Calculated properties

optB88-vdW//r²SCAN+rVV10 gives the reaction SiMe3(NMe2) → C5H14NSi* + H* (by C-H scission, on the surface's metal atoms; SiMe3(NMe2) = (dimethylamino)trimethylsilane) on Mo(110)-(2×1)-O (0.5 ML, threefold hollow sites) (cell footprint 1.12 nm²) (remark: not checked against measurements) a reaction energy to the adsorbed products relative to the separated reactants (annealed surface) of -0.61 eV.